Simulation summary

| Crystal | Functional | Remark | Result |
|---|---|---|---|
| the reaction Ta(HCl)(NH2)Cl* → Ta(NH2)Cl* + HCl* on N-terminated ε-TaN(10-11) | rev-vdW-DF2 | a reactant or product has no intact minimum; further bonds break past the saddle | Ta-Cl bond length in the transition state (breaking bond) 3.20 angstrom; absolute value of the transition-state imaginary frequency, frozen slab 23 1/cm; Q<sub>ads</sub>^TS (Bader, net) 0.42 e; ZPE(TS) − ZPE(reactant state) -0.01 eV |
| Ta(CH<sub>3</sub>)<sub>3</sub>Cl<sub>2</sub>* + AlH(CH<sub>3</sub>)<sub>2</sub>* → Ta(CH<sub>3</sub>)<sub>3</sub>Cl* + AlH(CH<sub>3</sub>)<sub>2</sub>Cl* on Al<sub>3</sub>Ta(110) (Al termination) | rev-vdW-DF2 | DFT didn't follow the whole path | Ta-Cl bond length in the transition state (breaking bond) 2.31 angstrom; Cl···Al distance in the TS geometry (bond making) 3.99 angstrom; absolute value of the transition-state imaginary frequency, frozen slab 64 1/cm; Q<sub>ads</sub>^TS (Bader, net) -0.93 e; ZPE(TS) − ZPE(reactant state) -0.02 eV |
| *Ta(CH<sub>3</sub>)Cl → *Ta(CH<sub>3</sub>) + *Cl on TaSi<sub>2</sub>(10-12) (Si-terminated) | rev-vdW-DF2 | - | Ta-Cl bond length in the transition state (breaking bond) 3.46 angstrom; absolute value of the transition-state imaginary frequency, frozen slab 61 1/cm; Q<sub>ads</sub>^TS (Bader, net) 0.12 e; ZPE(TS) − ZPE(reactant state) -0.05 eV |